- Bi2Se2ICl (P3m1, #156), periodic 2/2 multilayer: PET-OMat-S+D3(BJ) (machine-learned potential) E_f -0.68 eV/atom
- Al2Rb2AsP (P2/c, #13), periodic 2/2 multilayer: HSE06 E_f -0.52 eV/atom
- Ni6PtPdCo4 (P3m1, #156), periodic 1/1 multilayer: PBEsol E_f 0.07 eV/atom
- Cu4YLaLi2P4 (P-3m1, #164), periodic 1/1 multilayer: PBEsol E_f -0.86 eV/atom
- Ru2Pt5Pd5 (Pmma, #51), periodic 2/2 multilayer: GAM E_f 0.10 eV/atom
- Sc2Ru (P4/mmm): rSCAN (remark: doubtful: it includes the strain energy of another functional's geometry) E_f -0.44 eV/atom
- AlTiB4 (P6/mmm, #191), periodic 1/1 multilayer: r²SCAN+rVV10 (remark: doubtful: it includes the strain energy of another functional's geometry) E_f -0.53 eV/atom
- CsRbZn2Sb2 (P-3m1): SCAN+rVV10 (remark: doubtful: it includes the strain energy of another functional's geometry) E_f -0.43 eV/atom